Calculated properties

Calculations on BaCa2O8P2 (space group #148) with r2SCAN yield a mean atomic volume of 12.6 Å³/atom.
With r2SCAN, we obtain for Ca2Ni2Sn (space group #65) a mean atomic volume of 21.2 Å³/atom.
Calculations on CaSn2Sr2 (space group #127) with r2SCAN yield a mean atomic volume of 35.4 Å³/atom.
With r2SCAN, we obtain for LaSn6Ta6 (space group #191) a mean atomic volume of 21.5 Å³/atom.
With r2SCAN, we obtain for YSc5In4 (space group P4/mmm) a mean atomic volume of 23.6 Å³/atom.
With r2SCAN+rVV10, we obtain for Na2(HPO3F)2·5H2O (space group #15) a mean atomic volume of 9.9 Å³/atom.
With r2SCAN, we obtain for KCu2AsS3 (space group P-1) a mean atomic volume of 20.6 Å³/atom.
With r2SCAN+rVV10, we obtain for AgCaSTe2Y (space group #63) a mean atomic volume of 26.2 Å³/atom.